crystal  space group  system  theory  remark  result
amorphous In-Ga-Zn oxide (In:Ga:Zn = 4:1:1)  -  O atom (bonded to 2 In and 1 Zn; 3.93 Å from the defect) at an O vacancy with one H 4.2 Å away (charge -1; as H on metal; the missing O was bonded to 1 In and 2 Ga; the metals nearest to the vacant site are Zn at 1.7 Å, In at 1.8 Å, In at 2.3 Å, In at 2.4 Å and Ga at 3.5 Å)  r2SCAN  not checked against measurements; a learned potential made the glass; metals trap two of the electrons, and in HSE06 such forms are almost never as stable as charge +1; without the cell's charged background, about 0.2 eV higher per unit of positive charge; with the core hole its sign may differ  O 1s binding energy shift in the initial-state approximation, relative to the O mean in the pristine film -0.44 eV; initial-state contribution to the O 1s binding energy shift, referenced to the same atom with no defect present -0.13 eV
amorphous ternary oxide containing indium and gallium in a mole ratio of 2 to 1  -  In atom (with a share of the trapped electrons; neighbours O at 2.08, 2.15, 2.27 and 2.33 Å; nearest metal In at 2.83 Å; 1.94 Å from the defect) at an O vacancy (charge 0; the missing O was bonded to 2 In and 1 Ga; nearest metals In at 1.7 Å, In at 1.9 Å, Ga at 2.0 Å, In at 3.6 Å and In at 3.8 Å)  LAK on r2SCAN geometries  such values missed their lab check, which had only other elements; a learned potential made the glass  ¹¹⁵In quadrupolar coupling constant C_Q -274 MHz; quadrupole asymmetry parameter η 0.52
ZB GaAs  -  silicon-zinc pair (SiAs–ZnGa), charge -1, spin 1/2, about C3v symmetry, nucleus: Ga with 4 As at 2.45 to 2.46 Å, 6.14 Å from the atom with the most spin, mean of 3 alike  r2SCAN on HSE06 geometries  the isotropic part lacks core polarization; in a test radical the isotropic part was over 25% off the all-electron value  A$_{iso}$(⁶⁹Ga) 9.21 MHz; dipolar hyperfine coupling T(⁶⁹Ga) (A∥ = A$_{iso}$ + 2T) 2.54 MHz
amorphous In-Ga oxide (In:Ga = 1:5)  -  Ga atom (bonded to 4 O; 3.67 Å from the defect) at interstitial H (charge -1; as H on metal; nearest metals Ga at 1.5 Å, Ga at 2.6 Å, Ga at 2.7 Å, In at 2.8 Å and Ga at 3.1 Å)  LAK on r2SCAN geometries  such values missed their lab check; a learned potential made the glass; usually not the lowest form at this charge; includes a lasting rearrangement of the glass  ⁷¹Ga quadrupole coupling constant (C_Q) 22.8 MHz
reaction Cu(Me-amd)* → Cu(CH3NC(CH3)NCH2)* + H* on Al-terminated θ-CuAl2(001) precovered with 15.7 Al per nm²  -  1.46 nm² cell, Me-amd: N,N'-dimethylacetamidinate  rev-vdW-DF2  this method missed its lab check on clean surfaces' barriers; the surface itself rearranges; an adsorbed state may be short-lived; no saddle was found on the path  maximum energy along the proposed reaction path, relative to the adsorbed reactant 1.51 eV
reconstructed OH-terminated amorphous SiO$_2$  -  recoil ejection of Si(OH) from the surface, COM kick to Si(OH) along the outward normal, E$_{recoil}$ = 25.65 eV, 3 Si-O bonds to slab, group's Si at depth 1.69 Å from topmost atom, A$_{cell}$ = 1.45 nm², T = 0 K, one run  r2SCAN molecular dynamics  a learned potential made the glass  m(Si(OH)) within the atomic spheres at t = 55.2 fs 0.01 μ_B; m(Si(OH)) within the atomic spheres at t = 66.03 fs 0.00 μ_B; m(Si(OH)) within the atomic spheres at t = 80.16 fs 0.19 μ_B
HfO2  Pca21  Sr on Hf's site next to Ta on Hf's site, charge -2, spin 1/2, about C1 symmetry, nucleus: Ta with 7 O at 1.90 to 2.30 Å, part of the defect and with the most spin  r2SCAN on HSE06 geometries  the electron may be partly the host's own  spin density integrated over the atom's Voronoi cell 0.682 electrons
cyclo[CH(SiCl$_2$)CHCHCHCH]* → cyclo[CH(SiCl)CHCHCHCH]* + Cl* over Si-terminated C49-TiSi$_2$(021) in the a < c < b axis setting  -  -  r2SCAN+rVV10//rev-vdW-DF2  the same calculation in rev-vdW-DF2 missed its lab check  E$_a$ from the adsorbed reactant 0.35 eV
Zn/Cu(100) (single adatom)  -  -  RPBE  the same calculation in r2SCAN+rVV10 missed its lab check on barriers  activation energy for adatom hopping along the easiest direction 0.238 eV; adatom–surface atom exchange barrier, E$_{ex}$ 0.765 eV
hmds⁻-forming DEA pathway of gaseous InCl$_2$(hmds), e⁻ + InCl$_2$(hmds) → InCl$_2$ + hmds⁻  -  hmds: bis(trimethylsilyl)amido  B2GP-PLYP-D3(BJ)//ωB97X-D3(BJ)  not checked against measurements  minimum energy thermochemically required for the reaction at 0 K 0.86 eV
the reaction 1/2 [ScCl3]2(g) + SiCl4(g) + 7/2 H2(g) → ScSi(s) + 7 HCl(g)  -  -  optB88-vdW//rev-vdW-DF2  this method missed its lab check, putting depositions too far uphill  E$_{elec}$(products) − E$_{elec}$(reactants) 6.98 eV; free energy change of the reaction at 200 °C, 1 bar of each gas 5.58 eV; free energy change of the reaction at 300 °C, 1 bar of each gas 5.29 eV; free energy change of the reaction at 400 °C, 1 bar of each gas 5.01 eV
amorphous In-Ga-Zn oxide (In:Ga:Zn = 2:1:1)  -  O atom (bonded to 4 In; 2.92 Å from the defect) at an O vacancy (charge +2; the missing O was bonded to 3 In and 1 Ga; nearest metals In at 2.2 Å, In at 2.3 Å, Ga at 2.4 Å, In at 2.5 Å and In at 3.3 Å)  r2SCAN  not checked against measurements; a learned potential made the glass; without the cell's charged background, about 0.2 eV higher per unit of positive charge; with the core hole its sign may differ  O 1s binding energy shift in the initial-state approximation, relative to the O mean in the pristine film 0.58 eV; initial-state contribution to the O 1s binding energy shift, referenced to the same atom with no defect present 0.28 eV
splitting of adsorbed WF$_6$ into adsorbed WF$_5$ and one F adatom on the Si-terminated (112) face of tetragonal WSi$_2$ precovered with fluorine at an areal density of 14.5 atoms/nm²  -  in-plane cell area 1.24 nm²  harmonic transition-state theory on rev-vdW-DF2  this method missed its lab check on clean surfaces' barriers; the surface itself rearranges; the layer rearranges into a lower form than its reference; the barrier may be too high, as the path starts above the reactants' lowest state; counts from the reactant's rearranged layer; the top may be too high, as its layer is in a higher form than the reactant's; may include a further rebuilding of the surface; no saddle, and the path may rise further; may be too fast, as any rise to the separated fragments isn't counted  log10 of the forward rate coefficient in s⁻¹ at 200 °C -0.7; log10 of the forward rate coefficient in s⁻¹ at 300 °C 1.7; log10 of the forward rate coefficient in s⁻¹ at 400 °C 3.4
Si dangling bond (backed by two O and one Si) with added S near the interface of SiO2 on Si(001) (model 2)  -  in the amorphous SiO$_2$, 0.9 Å away from interface 1  HSE06  one site in one model; shallow levels aren't counted; a lower structure may be missing; the passivant also bonds to other atoms; includes a wider rearrangement of the stack; its rebonding leaves an atom further out short of a bond  thermodynamically stable charge state with the Fermi level at the Si valence band maximum 0.00 e; q at E$_F$ = E$_{CBM}$ of Si -1 e
vacancy-compensated Mg-doped Pca2₁ HfO$_2$, Mg on 6.25% of cation sites and vacancies on 3.12% of O sites  -  (001) film, in-plane biaxial strain -2%, a single quasi-random Hf$_{30}$Mg$_2$O$_{62}$ configuration, best (lowest) unconstrained path found for reversing P in 32 f.u.  PBEsol  not checked against measurements  ferroelectric switching barrier 33.8 meV per formula unit
reaction Ru(C2H5)(Cp)* → Ru(C2H5)* + (Cp)* on Ru(10-11)  -  -  harmonic transition-state theory on r2SCAN+rVV10//rev-vdW-DF2  the same calculation in rev-vdW-DF2 missed its lab check on barriers; the barrier may be too low, as DFT didn't follow the whole path  log10 of the reverse rate constant in s⁻¹ at 300 °C, per site at unit coverages 5.0